MgY$_{2}$HfO$_{6}$ [R$\bar{3}$] was studied in LDA, where its effective mass of electrons equals 0.70 m₀.
Cd$_{5}$HgS$_{4}$Te$_{2}$ [P1] was studied in PET-MAD-S 1.6 (machine-learned potential) (remark: without LO-TO splitting), where its top zone-centre optical mode equals 278 cm^-1.
Within r2SCAN, Al$_{3}$NAs$_{2}$ [I$\bar{4}$m2] (at 12 gigapascals) (remark: without LO-TO splitting) is found to have a top zone-centre optical mode of 587 cm^-1.
WPtCu [P4/nmm] was studied in PET-OMat-S (machine-learned potential), where its bulk elastic modulus equals 216 GPa.